Calculated properties

At the ωB97M-V/SMD//B3LYP-D4 level, Si-Si bond cleavage in SiH(SiH<sub>3</sub>)<sub>2</sub>-SiH<sub>3</sub> (a cluster model of silicon) by HF<sub>2</sub>⁻ in aqueous solution (no further explicit waters, etchant at 1 mol/L, direct path with no adduct) (remark: this method missed its lab check; the change with temperature is unreliable; B3LYP-D4 and ωB97M-V disagree, so the saddle may be misplaced; a lower path may exist; with so few waters the barrier may be far off) shows a Gibbs energy barrier at 80 °C (largest rise from the reactants or any minimum reached first) of 89.8 kJ/mol and a log10 of the Eyring rate per bond in s⁻¹ (80 °C, 1 mol/L of etchant) of -0.4.
At the rev-vdW-DF2//r²SCAN+rVV10 level, the etch step (*Si)2SiI2 + I(g) → (*Si)SiI3 + *Si• (I• breaking the Si-Si back bond; once the site has reacted with 1 HI) on Si(100) 2×1 with both atoms of every dimer bearing one H (1.18 nm² cell) (remark: r2SCAN+rVV10 missed its lab check on barriers; a barrierless path may exist; a structure isn't fully relaxed; its electronic state is in doubt; semilocal DFT tends to lower or remove radicals' barriers) shows an activation barrier (from the adsorbed state) of 0.06 eV and a reverse barrier of 0.20 eV.
At the HSE06 on r²SCAN geometries level, an In atom (bonded to 5 O; 3.98 Å from the defect) at an O vacancy (charge +2; the missing O was bonded to 2 In and 1 Ga; nearest metals In at 2.2 Å, Ga at 2.8 Å, In at 3.0 Å, Zn at 3.2 Å and Ga at 3.3 Å) in amorphous phase of In-Ga-Zn-O with 1:3:2 cation stoichiometry (remark: such values missed their lab check, which had only other elements; a learned potential made the glass) shows a quadrupole coupling C_Q of ¹¹⁵In of 268 MHz.
At the CCSD(T)//ωB97X-D3(BJ) level, the gas-phase conversion of Ni(CH<sub>2</sub>CHCH<sub>2</sub>)<sub>2</sub> to Ni(CH<sub>2</sub>CHCH<sub>2</sub>)(CH<sub>3</sub>S) via protonolysis by CH<sub>3</sub>SH with release of CH<sub>3</sub>CHCH<sub>2</sub> (remark: the same calculation in ωB97M-V missed its lab check on transition metals' reaction enthalpies; a large T1 diagnostic) shows a reaction enthalpy at 298 K of 11.4 kJ/mol.